r2SCAN gives a neutral Sn vacancy (6-fold site) in La2Ag2Sn3 in P21/m (28-atom cell, from the pure elements) an E_f of 2.2 eV.

SevenNet-l3i5 (machine-learned potential) predicts that neutral antisite Ir on the Ga sublattice (site 1 of 2) in MgScIr₄Ga₂ in P4/mmm, No. 123 (32-atom cell, from the pure elements) has an E_f of 1.9 eV.

PET-MAD-S 1.6 (machine-learned potential) gives a neutral S-site vacancy (site 7 of 8) in a sheet of SnTiNb₂S₈ (36-atom cell, from the pure elements) an E_f of 1.7 eV.

PET-OMat-S (machine-learned potential) gives a neutral As self-interstitial in Mo₄As₃P in Pm, No. 6 (32-atom cell, from the pure elements) an E_f of 4.0 eV.

AM05 gives a neutral Ge-site vacancy (site 5 of 5) in Ge₄Si₃ in I4̄m2, No. 119 (70-atom cell, Si-rich) (remark: doubtful: it includes the strain energy of another functional's geometry) an E_f of 2.3 eV.

r2SCAN predicts that neutral antisite Cu on the Ga sublattice in CuGaSnSe₄ in I4̄, No. 82 (35-atom cell, from the pure elements) (remark: doubtful) has an E_f of 1.8 eV.

HSE06+D3(BJ) gives a neutral Zr-site vacancy (next to 2 S and 4 Se) in HfZrSSe₃ in P2/m, No. 10 (24-atom cell, from the pure elements) (remark: doubtful: it includes the strain energy of another functional's geometry) an E_f of 7.9 eV.

MS-B86bl gives a neutral Pd self-interstitial in BaPt₄Pd₈ in C2/m, No. 12 (26-atom cell, from the pure elements) (remark: doubtful: it includes the strain energy of another functional's geometry) an E_f of 1.5 eV.

HSE06 gives neutral antisite Ag on the Sn sublattice (site 1 of 3) in Sr₂Ir₃AgSn₄ in P4̄m2, No. 115 (30-atom cell, from the pure elements) (remark: doubtful: it includes the strain energy of another functional's geometry) an E_f of 1.6 eV.

r2SCAN+SOC predicts that a neutral In-on-Hf antisite (6-fold site) in Hf4InN3 in P63/mmc (48-atom cell, from the pure elements) (remark: doubtful: it includes the strain energy of another functional's geometry) has an E_f of 5.2 eV.

HSE06 predicts that a neutral Ti interstitial in Zr2TiN in Immm (36-atom cell, from the pure elements) (remark: doubtful: it includes the strain energy of another functional's geometry) has an E_f of 4.4 eV.

MS-PBEl predicts that a neutral Cr-site vacancy in HCrO₂ in Cc, No. 9 (32-atom cell, from the pure elements) (remark: doubtful: it includes the strain energy of another functional's geometry) has an E_f of 5.7 eV.

LDA predicts that a neutral S-on-Se antisite (site 1 of 2) in Cd4SSe3 in Amm2 (32-atom cell, from the pure elements) (remark: doubtful: it includes the strain energy of another functional's geometry) has an E_f of -0.2 eV.

SevenNet-l3i5 (machine-learned potential) predicts that a neutral Ge-site vacancy in Ca₂GeP₂ in Cmc2₁, No. 36 (30-atom cell, from the pure elements) has an E_f of 0.5 eV.

PET-OMat-S (machine-learned potential) predicts that a neutral Si self-interstitial in Zr₅Si₂As in Fmmm, No. 69 (32-atom cell, from the pure elements) has an E_f of 1.9 eV.

rVV10 gives a neutral Ge-site vacancy (5-fold site) in SrMg₄Ge₃ in P4/mmm, No. 123 (32-atom cell, from the pure elements) (remark: doubtful: it includes the strain energy of another functional's geometry) an E_f of 1.4 eV.